Simulation summary

GGA-PBEsol run on Ca2MgIn6, (10-10)-oriented film, about 11 Å thick (on the ordered crystal's own axes) finished: average DOS within approximately ±0.2 eV of the Fermi level = 0.403 states/eV per atom
DFT-LDA run on MnFeAs (110) surface (F-43m), 9.6 Å film (remark: doubtful) finished: average DOS within approximately ±0.2 eV of the Fermi level = 0.941 states/eV per atom, degree of spin polarisation around E_F = 43.41 %, maximum spin magnetic moment on a single atom = 2.692 μ_B
GGA-PBEsol run on Ir2Pt, (010)-oriented film, about 12 Å thick, with Cu for the outermost Ir finished: average DOS within approximately ±0.2 eV of the Fermi level = 1.300 states/eV per atom
GGA-PBEsol run on SrPdIn4 (100) surface (P2_1/m), 13.2 Å film finished: average DOS within approximately ±0.2 eV of the Fermi level = 0.437 states/eV per atom
HSE06 hybrid DFT run on BaPdAg2 (R-3m), (10-10) surface, 8.0 Å film finished: average DOS within approximately ±0.2 eV of the Fermi level = 0.290 states/eV per atom
HSE06 hybrid DFT run on NiAl5, (110)-oriented film, about 8 Å thick, with Cu for the outermost Al finished: average DOS within approximately ±0.2 eV of the Fermi level = 0.290 states/eV per atom
HSE12s run on AgInSn (11-20) surface (R3m), 5.0 Å film (remark: doubtful) finished: average DOS within approximately ±0.2 eV of the Fermi level = 0.426 states/eV per atom
optPBE-vdW run on HfTa5Mn6 (010) surface (Cmmm), 19.4 Å film finished: average DOS within approximately ±0.2 eV of the Fermi level = 0.597 states/eV per atom, degree of spin polarisation around E_F = -8.12 %, maximum spin magnetic moment on a single atom = 1.341 μ_B
optB88-vdW run on Pd3Au4 (010) surface (Immm), 7.9 Å film finished: average DOS within approximately ±0.2 eV of the Fermi level = 0.750 states/eV per atom
GGA-PBEsol run on Zr6ZnSb2 (P-62m) finished: average DOS within approximately ±0.2 eV of the Fermi level = 0.641 states/eV per atom, G_H = 64.92 GPa, VRH Young's modulus = 165.0 GPa, C11 = 211.5 GPa, C12 = 84.46 GPa, C13 = 82.71 GPa
DFT-LDA run on Ti2Pt3Zn2 (R-3m) finished: average DOS within approximately ±0.2 eV of the Fermi level = 0.596 states/eV per atom
GGA-PBEsol run on L12 TiPt3 (Pm-3m) finished: average DOS within approximately ±0.2 eV of the Fermi level = 0.418 states/eV per atom, mean carrier speed at the Fermi energy = 2.608 10⁵ m/s
optB86b-vdW run on Hf2VPt (P4/mmm), (110) surface, 9.2 Å film finished: average DOS within approximately ±0.2 eV of the Fermi level = 1.179 states/eV per atom, degree of spin polarisation around E_F = 3.32 %, maximum spin magnetic moment on a single atom = 1.808 μ_B
GGA-PBEsol run on MoPd2 (0001) surface (R-3m), 13.5 Å film finished: average DOS within approximately ±0.2 eV of the Fermi level = 1.085 states/eV per atom
HSE06 hybrid DFT run on BaGaSbF (P4/nmm) finished: average DOS within approximately ±0.2 eV of the Fermi level = 0.164 states/eV per atom
SCAN+rVV10 run on FeCuAl (P4/nmm) finished: average DOS within approximately ±0.2 eV of the Fermi level = 0.396 states/eV per atom, degree of spin polarisation around E_F = -20.65 %, maximum spin magnetic moment on a single atom = 2.414 μ_B
GGA-PBEsol run on Ti6C3O2 (110) surface (C2/m), 8.7 Å film finished: average DOS within approximately ±0.2 eV of the Fermi level = 0.585 states/eV per atom
HSEsol run on Ta4NbMo5 (110) surface (P4/mmm), 6.8 Å film (remark: doubtful) finished: average DOS within approximately ±0.2 eV of the Fermi level = 0.799 states/eV per atom
HISS run on Hf3Pd2NiGaAl2 (Amm2) finished: average DOS within approximately ±0.2 eV of the Fermi level = 0.197 states/eV per atom
r2SCAN meta-GGA run on GdRu2B2 (Fddd) finished: average DOS within approximately ±0.2 eV of the Fermi level = 0.344 states/eV per atom, degree of spin polarisation around E_F = 6.89 %, maximum spin magnetic moment on a single atom = 6.808 μ_B
GGA-PBEsol run on TiMnRuAl (F-43m), (110) surface, 6.3 Å film finished: average DOS within approximately ±0.2 eV of the Fermi level = 0.912 states/eV per atom, degree of spin polarisation around E_F = -23.09 %, maximum spin magnetic moment on a single atom = 3.218 μ_B
HSEsol run on Ni5Ga4Al (P4/mmm), (110) surface, 8.2 Å film (remark: doubtful) finished: average DOS within approximately ±0.2 eV of the Fermi level = 0.394 states/eV per atom
GGA-PBEsol run on ScAl2Si2 (11-20) surface (P-3m1), 10.3 Å film finished: average DOS within approximately ±0.2 eV of the Fermi level = 0.373 states/eV per atom
HISS run on Mg4GaSn (101) surface (P4/mmm), 15.2 Å film (remark: doubtful) finished: average DOS within approximately ±0.2 eV of the Fermi level = 0.301 states/eV per atom
HSE06 hybrid DFT run on LaRhSb2, (100)-oriented film, about 13 Å thick (on the ordered crystal's own axes), with Lu for the outermost La finished: average DOS within approximately ±0.2 eV of the Fermi level = 0.522 states/eV per atom
GGA-PBEsol run on NbCoGe (11-20) surface (P6_3mc), 6.0 Å film finished: average DOS within approximately ±0.2 eV of the Fermi level = 0.954 states/eV per atom, degree of spin polarisation around E_F = -18.57 %, maximum spin magnetic moment on a single atom = 0.562 μ_B
r2SCAN+SOC run on Ag5Cu2 (11-20) surface (R-3m), 7.0 Å film (remark: doubtful) finished: average DOS within approximately ±0.2 eV of the Fermi level = 0.323 states/eV per atom
vdW-DF-cx run on Ti3Mo2Zn, (101)-oriented film, about 9 Å thick ({310} on the underlying cubic axes), with V for the outermost Ti finished: average DOS within approximately ±0.2 eV of the Fermi level = 1.067 states/eV per atom
DFT-LDA run on NiAuSnSb, (11-20)-oriented film, about 10 Å thick (on the ordered crystal's own axes), with Pb for the outermost Sn finished: average DOS within approximately ±0.2 eV of the Fermi level = 0.531 states/eV per atom
HISS run on Ti2PdN (11-20) surface (R-3m), 4.4 Å film finished: average DOS within approximately ±0.2 eV of the Fermi level = 0.474 states/eV per atom
r2SCAN+D3(BJ)-ATM run on NbVC (C2/m), (010) surface, 6.0 Å film finished: average DOS within approximately ±0.2 eV of the Fermi level = 0.707 states/eV per atom
r2SCAN+SOC run on LuAg4 (101) surface (I4/m), 10.5 Å film (remark: doubtful) finished: average DOS within approximately ±0.2 eV of the Fermi level = 0.452 states/eV per atom